DFT results

Task: estimate the r²SCAN+rVV10 result for the ligand transfer O* + SF4 → O-SF3* + F*, which hands F to a top Sn atom (originally bonded to 5 O) on pristine rutile SnO2(110) (surface area of 1.29 nm² per cell) (remark: sensitive to the slab's thickness).
Answer: new F–Sn bond length in the product 1.95 Å and new S–O bond length in the product 1.86 Å